Pt5AlSb in P4/mmm by r2SCAN => TDDFT absorption depth at 30.4 nm 11.0 nm, TDDFT absorption depth at 58.4 nm 6.6 nm, reflectance at a wavelength of 30.4 nm from time-dependent density functional theory 1.85 %, reflectance at a wavelength of 58.4 nm from time-dependent density functional theory 15.4 %
Ca2 Ir1 O6 Ru1 in No. 12 by r2SCAN => TDDFT absorption depth at 30.4 nm 11.7 nm, TDDFT absorption depth at 58.4 nm 7.5 nm, reflectance at a wavelength of 30.4 nm from time-dependent density functional theory 3.82 %, reflectance at a wavelength of 58.4 nm from time-dependent density functional theory 8.6 %
rock-salt ThN by r2SCAN => TDDFT absorption depth at 30.4 nm 21.5 nm, TDDFT absorption depth at 58.4 nm 7.5 nm, reflectance at a wavelength of 30.4 nm from time-dependent density functional theory 2.19 %, reflectance at a wavelength of 58.4 nm from time-dependent density functional theory 8.5 %
double perovskite Sr2YIrO6 in No. 14 by r2SCAN => TDDFT absorption depth at 30.4 nm 13.7 nm, TDDFT absorption depth at 58.4 nm 10.9 nm, reflectance at a wavelength of 30.4 nm from time-dependent density functional theory 2.7 %, reflectance at a wavelength of 58.4 nm from time-dependent density functional theory 4.2 %
Al2 Ge1 S1 in No. 122 by r2SCAN => TDDFT absorption depth at 30.4 nm 161.8 nm, TDDFT absorption depth at 58.4 nm 50.4 nm, reflectance at a wavelength of 30.4 nm from time-dependent density functional theory 0.13 %, reflectance at a wavelength of 58.4 nm from time-dependent density functional theory 3.4 %
Ir2 Mg1 Si2 in No. 139 by r2SCAN => TDDFT absorption depth at 30.4 nm 21.6 nm, TDDFT absorption depth at 58.4 nm 11.1 nm, reflectance at a wavelength of 30.4 nm from time-dependent density functional theory 0.81 %, reflectance at a wavelength of 58.4 nm from time-dependent density functional theory 16.7 %
Ir1 O9 V3 in No. 15 by r2SCAN => TDDFT absorption depth at 30.4 nm 20.1 nm, TDDFT absorption depth at 58.4 nm 13.8 nm, reflectance at a wavelength of 30.4 nm from time-dependent density functional theory 0.45 %, reflectance at a wavelength of 58.4 nm from time-dependent density functional theory 2.99 %
Hf3 Ir2 Mn1 in No. 65 by r2SCAN => TDDFT absorption depth at 30.4 nm 7.1 nm, TDDFT absorption depth at 58.4 nm 9.3 nm, reflectance at a wavelength of 30.4 nm from time-dependent density functional theory 3.8 %, reflectance at a wavelength of 58.4 nm from time-dependent density functional theory 16.8 %
LiIrAl2 in Fm-3m by r2SCAN => TDDFT absorption depth at 30.4 nm 27.0 nm, TDDFT absorption depth at 58.4 nm 21.9 nm, reflectance at a wavelength of 30.4 nm from time-dependent density functional theory 0.59 %, reflectance at a wavelength of 58.4 nm from time-dependent density functional theory 8.5 %
Li2 O3 Ru1 in No. 12 by r2SCAN => TDDFT absorption depth at 30.4 nm 15.5 nm, TDDFT absorption depth at 58.4 nm 5.7 nm, reflectance at a wavelength of 30.4 nm from time-dependent density functional theory 1.27 %, reflectance at a wavelength of 58.4 nm from time-dependent density functional theory 16.9 %
Al4 Li4 Ni1 Si4 in No. 215 by r2SCAN => TDDFT absorption depth at 30.4 nm 160.5 nm, TDDFT absorption depth at 58.4 nm 76.8 nm, reflectance at a wavelength of 30.4 nm from time-dependent density functional theory 0.10 %, reflectance at a wavelength of 58.4 nm from time-dependent density functional theory 3.1 %, α⁻¹(30.4 nm)/α⁻¹(58.4 nm) 2.1
C2 In1 Nb5 in No. 71 by r2SCAN => TDDFT absorption depth at 30.4 nm 5.7 nm, TDDFT absorption depth at 58.4 nm 11.0 nm, reflectance at a wavelength of 30.4 nm from time-dependent density functional theory 5.12 %, reflectance at a wavelength of 58.4 nm from time-dependent density functional theory 14.0 %
Mg2 Rh1 Si1 in No. 194 by r2SCAN => TDDFT absorption depth at 30.4 nm 32.1 nm, TDDFT absorption depth at 58.4 nm 25.6 nm, reflectance at a wavelength of 30.4 nm from time-dependent density functional theory 0.28 %, reflectance at a wavelength of 58.4 nm from time-dependent density functional theory 4.12 %
Al1 In1 P2 in No. 115 by r2SCAN => TDDFT absorption depth at 30.4 nm 65.7 nm, TDDFT absorption depth at 58.4 nm 40.2 nm, reflectance at a wavelength of 30.4 nm from time-dependent density functional theory 0.09 %, reflectance at a wavelength of 58.4 nm from time-dependent density functional theory 3.2 %